r2SCAN meta-GGA predicts that Cᵢ (q = 0) in ScMo₂Al₄ [No. 139] (28-atom cell) has a largest shift of a host atom of 0.510 Å.
HISS predicts that the (11-20) surface of NaCuBrI [P3m1] (8.7 Å film) has a calculated smallest direct gap of 3.901 eV.
GAM predicts that Te_Se (site 3 of 3) in NbMo₃S₂Se₆ [No. 187] (1 in 18) (remark: doubtful: it includes the strain energy of another functional's geometry) has a substitution energy of 0.54 eV.
r2SCAN meta-GGA gives Ti₃Ta₂Al₂C₃ [No. 166] a lattice constant a of 3.071 Å and a lattice constant c of 48.87 Å.
HSE06 hybrid DFT predicts that Mg_Sn (q = 0) (site 2 of 2) in MgSnSb [No. 1] (24-atom cell, from the pure elements) (remark: doubtful: it includes the strain energy of another functional's geometry) has a defect formation energy of 0.47 eV.
r²SCAN+D3(BJ) gives V_Sc (q = 0) (site 2 of 4) in YScN₂ [No. 160] (48-atom cell) (remark: doubtful: the moment doesn't fit the electron count, so bands are partly filled on this k-mesh) a net spin moment of the cell of 2.136 μB and a largest spin moment on one atom of 0.286 μB.
HSE06 hybrid DFT gives Te_Si (site 2 of 3) in open-framework silicon (Si24) (1 in 36) a calculated widest gap near the Fermi level of 0.681 eV, a calculated gap between filled and empty levels of 0.000 eV and a largest spin moment on one atom of 0.000 μB. Measurements on undoped Si (Si24, Cmcm) find a band gap of 1.35 eV (quasi-direct).
DFT (PBEsol) predicts that Ag substituting for Cu in Rh3Cu [I4/mmm] (1 in 8) has a substitution energy of 0.87 eV.
PET-OMAD-S (machine-learned potential) predicts that Ti₃RuPd₄ [No. 123] has an energy of formation of -0.64 eV per atom.
r²SCANh predicts that Cd8S3Se3Te2 [Pm] has a calculated widest gap near the Fermi level of 1.375 eV and a calculated gap between filled and empty levels of 1.375 eV.
HSE06 hybrid DFT predicts that Pt_Ta in B1 tantalum monocarbide (1 in 16) has a substitution energy of 5.83 eV.
DFT (PBEsol) predicts that Se_S (q = 0) (site 2 of 3) in Ge₇S₃SeTe₃ [No. 1] (70-atom cell, from the pure elements) has a defect formation energy of 0.00 eV.
DFT (PBEsol) predicts that the (100) surface of DyMn2Ge2 [I4/mmm] (3.9 Å film) has a density of states within about 0.2 eV of the Fermi level of 1.822 states/eV per atom, a spin polarisation near the Fermi level of -65.29 % and a largest spin moment on one atom of 4.604 μB.
r²SCAN+SOC gives Cd_Nb (site 1 of 3) in BaNb₇O₉ [No. 123] (1 in 14) (remark: doubtful: it includes the strain energy of another functional's geometry) a substitution energy of 2.79 eV.
HSE06 hybrid DFT gives the La₂In(001) surface [No. 62] (9.8 Å film) (remark: doubtful: it includes the strain energy of another functional's geometry) a surface energy of 0.95 J/m².
optPBE-vdW gives In₅AlP₃Sb₃ [No. 8] a calculated gap between filled and empty levels of 0.059 eV.
DFT (PBEsol) predicts that Li₅CuO₄ [No. 12] (remark: doubtful) has a hole mass (harmonic mean over directions) of 3.135 m_e.
r²SCAN+D3(BJ)-ATM gives Sn substituting for In (site 8 of 8) in In8PAs3Sb4 [Pmm2] (1 in 16) (remark: doubtful) a substitution energy of 0.96 eV.
r2SCAN meta-GGA gives V substituting for W (next to 5 S and 1 Te) in a sheet of W2S3Te (1 in 12) (remark: doubtful) an electron affinity of 5.67 eV.
HSE06 hybrid DFT predicts that Sr₃Zn₂Sn₂ [No. 71] has a calculated band gap of 0.00 eV.
DFT (PBEsol) gives a (110)-oriented film of TiRh₂Al₃ (about 8 Å thick (on the ordered crystal's own axes), with Ru for the outermost Al) a density of states within about 0.2 eV of the Fermi level of 1.024 states/eV per atom and a spin polarisation near the Fermi level of -4.77 %.
DFT (PBEsol) predicts that HfTa₂AlC₂ [No. 194] has an energy of formation of -0.74 eV per atom.
r²SCAN+SOC predicts that a two-dimensional (2D) nanosheet of TaMoS₂Se₂ has a density of states within about 0.4 eV of the Fermi level of 0.460 states/eV per atom.
rev-vdW-DF2 gives Hf4SnSe10 [C2/m] a calculated gap between filled and empty levels of 0.173 eV.
optPBE-vdW gives Cs₂TlH₃F₆ [No. 12] (remark: doubtful) a mean electron mass of 3.01 electron masses.
DFT (PBEsol) predicts that the (110) surface of Ti3Pt5 [P4/mmm] (4.7 Å film) has a surface energy of 1.72 J/m².
HSE06 hybrid DFT predicts that half-Heusler ZrPdGe [No. 216] has a calculated widest gap near the Fermi level of 0.882 eV and a calculated gap between filled and empty levels of 0.882 eV.
HSE06+D3(BJ) predicts that a vanadium-on-hafnium substitution (site 1 of 3) in Hf₃Ti₂Se₉Te [No. 156] (1 in 9) has a net spin moment of the cell of 1.881 μB and a largest spin moment on one atom of 1.848 μB.
PET-OMAD-S (machine-learned potential) predicts that S_Se (q = 0) (site 1 of 2) in a sheet of Hf₃S₃Se₂Te (27-atom cell, from the pure elements) has a defect formation energy of -0.45 eV.
DFT (PBEsol) predicts that the Pt₂NiCuAl₆(11-20) surface [No. 156] (4.1 Å film) (remark: doubtful) has a density of states within about 0.2 eV of the Fermi level of 0.496 states/eV per atom.
MACE-MPA-0 (machine-learned potential) gives the CsMnBiCl₆(11-20) surface [No. 149] (13.7 Å film) a surface energy of 0.14 J/m².
r2SCAN meta-GGA predicts that Hf₃Ti₃CuTe₂ [No. 189] has a volume of 19.4 Å³ per atom.